First-principles data

When NbMnPd6 in P4/mmm (at 10 GPa) is calculated with HSE06, the bulk elastic modulus is 227 GPa.
When Ru2NiSi2 in I4mm is calculated with MACE-MPA-0 (machine-learned potential), the bulk elastic modulus is 251 GPa.
When TaNb$_{2}$W$_{4}$Mo in R$\bar{3}$m is calculated with r2SCAN, the bulk elastic modulus is 260 GPa.
We ran PET-OMat-S (machine-learned potential) on Pd12AuPb3 in P4/mmm and found that its bulk elastic modulus is 131 GPa.
When NiAu2 in Cmcm is calculated with EAM (force field), the bulk elastic modulus is 158 GPa.
When Sc2In2AlN5 in R-3m (R-3m order with 25% unlike pairs) is calculated with MACE-MPA-0 (machine-learned potential), the bulk elastic modulus is 190 GPa.
We ran r2SCAN on AuCu$_{2}$Ag in P4/mmm and found that its bulk elastic modulus is 143 GPa.
We ran PET-OMat-S (machine-learned potential) on Cs$_{2}$KNiF$_{6}$ in Fm$\bar{3}$m and found that its bulk elastic modulus is 32 GPa.
When Li$_{2}$CaPH in Cmcm is calculated with SevenNet-0 (machine-learned potential), the bulk elastic modulus is 48 GPa.
We ran r2SCAN on CrNi3 in Pmmm (remark: doubtful) and found that its bulk elastic modulus is 175 GPa.
We ran PBEsol on antiperovskite Cu$_{4}$N and found that its bulk elastic modulus is 165 GPa.
We ran r2SCAN on GaAl$_{4}$BP$_{6}$ in P3m1 (with the lattice vectors of GaAl$_{4}$BAs$_{6}$) and found that its bulk elastic modulus is 56 GPa.